First-principles data

Q: What does VASP (PBE) give for In in Si(001) (Δμ_H = −0.4 eV)?
A: The specific surface energy is 0.667 J m-2, the critical Δμ for surface clearing is -0.947 eV, the average surface stress is 0.485 N/m, the distance in chemical potential to a phase boundary is 0.28 eV and the segregation energy E_seg is -0.852 eV.